DFT results

| Formula | Symmetry | System | Method | Remark | Result |
|---|---|---|---|---|---|
| Ga2Y4O9 | #14 | O self-interstitial | r2SCAN with HSE06 band edges | - | zero-phonon line (ZPL) for electron capture at q = +1 4.45 eV; E_rel (e⁻ capture at q = +1) 1.34 eV; mean phonon energy ħω for electron capture at q = +1 78 meV; lower bound on the Huang–Rhys factor S for electron capture in charge state +1 17.3; classical activation energy for non-radiative electron capture by a centre of charge +1 1.79 eV; vertical emission energy for radiative electron capture by the +1 state 3.10 eV |
| Ni2Zr4H9 | #2 | neutral Zr monovacancy, Wyckoff position 2i (0.25, 0.4, 0.58), Zr-rich limit | r²SCAN | - | E_f 3.1 eV |
| zinc-blende ZnS | F-43m | interstitial H, in the growth that favours it most | r2SCAN with HSE06 band edges | - | formation energy at the VBM for charge state +1 0.42 eV; formation energy at the VBM for charge state 0 3.03 eV; formation energy at the VBM for charge state -1 4.77 eV |
| Zr5In2C3 | R-3m | (01-12) surface, ending in In over Zr, Zr, C and ZrC | r²SCAN | - | surface energy 1.8 J m-2 |
| CdGe0.5Si0.5As2 | #122 | random alloy | r2SCAN+rVV10 | - | enthalpy of formation -0.2 eV atom⁻¹ |
| Ca5SrO6 | #12 | (131)-oriented surface, terminated by Ca5SrO6 over Ca5SrO6 | r²SCAN | - | calculated surface band gap 3.36 eV |
| W3ZrFr2O12 | #5 | Zr-site Pm | r2SCAN with HSE06 band edges | 4f levels left out | (2+/1+) thermodynamic transition level above the valence band edge 1.26 eV; (2+/1+) thermodynamic transition level below the conduction band edge 3.13 eV; (1+/1−) thermodynamic transition level above the valence band edge 1.30 eV; (1+/1−) thermodynamic transition level below the conduction band edge 3.08 eV |
| chalcopyrite GaCuS2 | - | S-site N, in the growth limit that most favours this defect | r2SCAN with HSE06 band edges | further charges may be stable | formation energy at the VBM for charge state 0 2.15 eV; formation energy at the VBM for charge state -1 2.65 eV |
| Hf2Y2N3 | #12 | - | r²SCAN | - | calculated band gap including spin-orbit coupling 0.00 eV |
| Ti2RhIrAs2 | Pm | Ge on As's site, site 1b at 0.62 0.5 0.38, in the growth that favours it most | r2SCAN with HSE06 band edges | - | formation energy at the VBM for charge state 0 0.33 eV; formation energy at the VBM for charge state -1 0.35 eV |
| HfBa3F10 | #63 | Ba-site K, 4c site (0, 0.11, 0.25) | HSE | further charges may be stable | (0/1−) thermodynamic transition level above the valence band edge 1.30 eV; (0/1−) thermodynamic transition level below the conduction band edge 7.65 eV |
| AuYb | #62 | (001)-oriented surface, terminated by AuYb over AuYb | r²SCAN | - | direction-averaged surface stress (tensile positive) 0.6 N/m |
| Y3GaO6 | Cmc21 | (010) surface, ending in 2 O over O and 3 Y, from the bulk band edges | r²SCAN | - | valence band maximum below the vacuum level 7.2 eV |
| Sc5SbS4 | #71 | (011)-oriented surface, terminated by a half layer of Sc over S, Sc, S and Sc | r²SCAN | - | perpendicular relaxation of the outermost scandium atoms away from the slab's central plane -0.16 Å |
| AlLa3O | #221 | (111)-oriented surface, terminated by a half layer of O over La3Al | r2SCAN+rVV10 | - | perpendicular relaxation of the outermost oxygen atoms away from the slab's central plane -0.40 Å |
| Y4GeO8 | #62 | (110)-oriented surface, terminated by O over YO, O and 2 O, from the bulk band edges | HSE | - | valence band maximum below the vacuum level 6.9 eV |